First-principles data

gaseous SiCl3(OSiH3), name: trichloro(siloxy)silane | ωB97X-D3(BJ) | Hirshfeld partial charge on the central silicon atom 0.42 e | Hirshfeld charge q(Cl) per atom -0.09 e | Hirshfeld charge on the siloxo ligand -0.14 e
gaseous Si2Cl6⁻, doublet, anion of: hexachlorodisilane (HCDS) | ωB97X-D3(BJ) | Hirshfeld partial charge on the central silicon atom 0.13 e | Hirshfeld charge on the trichlorosilyl ligand -0.50 e | least positive Hirshfeld partial charge on a single terminal chlorine at the silicon center -0.25 e | maximum Hirshfeld charge among terminal Cl ligands on the Si center -0.19 e | Hirshfeld spin population on the central Si atom 0.33 | Hirshfeld spin population on the trichlorosilyl ligand 0.50
gaseous SiMe(OSiH3)⁻, doublet, anion of: methyl(siloxo)silicon | ωB97X-D3(BJ) | Hirshfeld partial charge on the central silicon atom -0.27 e | Hirshfeld charge of the methyl ligand -0.28 e | Hirshfeld charge on the siloxo ligand -0.45 e | Hirshfeld spin population on the central Si atom 0.79 | Hirshfeld-partitioned spin population of the methyl fragment 0.10 | Hirshfeld spin population on the siloxo ligand 0.12
gaseous SiH(OSiH3)⁻, doublet, anion of: hydrido(siloxo)silicon | ωB97X-D3(BJ) | Hirshfeld partial charge on the central silicon atom -0.37 e | Hirshfeld atomic charge of the terminal H on the Si centre -0.16 e | Hirshfeld charge on the siloxo ligand -0.47 e | Hirshfeld spin population on the central Si atom 0.85 | Hirshfeld Nα − Nβ for the terminal H on the central Si 0.04 | Hirshfeld spin population on the siloxo ligand 0.11
gaseous SiCl3(OSiH3)⁺, doublet, cation of: trichloro(siloxy)silane | ωB97X-D3(BJ) | Hirshfeld partial charge on the central silicon atom 0.48 e | lowest Cl Hirshfeld atomic charge 0.02 e | maximum Hirshfeld partial charge among the Cl atoms 0.15 e | Hirshfeld charge on the siloxo ligand 0.33 e | Hirshfeld spin population on the central Si atom 0.02 | least positive Hirshfeld spin population of any chlorine atom 0.00
gaseous SiCl3(OSiMe3), name: trichloro(trimethylsiloxy)silane | ωB97X-D3(BJ) | Hirshfeld partial charge on the central silicon atom 0.41 e | Hirshfeld charge q(Cl) per atom -0.10 e | Hirshfeld charge on the trimethylsiloxo ligand -0.11 e
gaseous Si(SiMe3)F3⁺, doublet, cation of: trifluoro(trimethylsilyl)silane | ωB97X-D3(BJ) | Hirshfeld partial charge on the central silicon atom 0.69 e | Hirshfeld charge on the trimethylsilyl ligand 0.68 e | Hirshfeld charge q(F) per atom -0.12 e | Hirshfeld spin population on the central Si atom 0.38 | Hirshfeld spin population on the trimethylsilyl ligand 0.46 | spin population (Hirshfeld) of each fluorine atom 0.06
gaseous SiH2(NSi2H6)⁺, singlet, cation of: (disilylamido)dihydridosilicon | ωB97X-D3(BJ) | Hirshfeld partial charge on the central silicon atom 0.71 e | stockholder (Hirshfeld) charge on each H atom attached solely to the central Si 0.01 e | Hirshfeld charge on the disilylamido ligand 0.26 e
gaseous Si(SiMe3)Cl3⁺, doublet, cation of: trichloro(trimethylsilyl)silane | ωB97X-D3(BJ) | Hirshfeld partial charge on the central silicon atom 0.37 e | Hirshfeld charge on the trimethylsilyl ligand 0.55 e | Hirshfeld charge q(Cl) per atom 0.03 e | Hirshfeld spin population on the central Si atom 0.31 | Hirshfeld spin population on the trimethylsilyl ligand 0.41 | spin population (Hirshfeld) of each chlorine atom 0.09
gaseous SiF2(OSiMe3)⁺, singlet, rearranged, cation of: difluoro(trimethylsiloxo)silicon | ωB97X-D3(BJ) | Hirshfeld partial charge on the central silicon atom 0.62 e | Hirshfeld charge q(F) per atom -0.18 e
gaseous Si2Cl6⁺, doublet, cation of: hexachlorodisilane (HCDS) | ωB97X-D3(BJ) | Hirshfeld partial charge on the central silicon atom 0.36 e | Hirshfeld charge on the trichlorosilyl ligand 0.50 e | stockholder (Hirshfeld) charge on each Cl atom attached solely to the central Si 0.05 e | Hirshfeld spin population on the central Si atom 0.25 | Hirshfeld spin population on the trichlorosilyl ligand 0.50 | Hirshfeld spin population ρ_spin of each single-atom Cl substituent on the central Si 0.08
gaseous Si2Me6, name: hexamethyldisilane | ωB97X-D3(BJ) | Hirshfeld partial charge on the central silicon atom 0.28 e | Hirshfeld group charge of each methyl ligand -0.09 e | Hirshfeld charge on the trimethylsilyl ligand 0.00 e
gaseous SiH3(hmds), name: (bis(trimethylsilyl)amino)silane | ωB97X-D3(BJ) | Hirshfeld partial charge on the central silicon atom 0.34 e | stockholder (Hirshfeld) charge on each H atom attached solely to the central Si -0.08 e | Hirshfeld charge on the bis(trimethylsilyl)amido ligand -0.10 e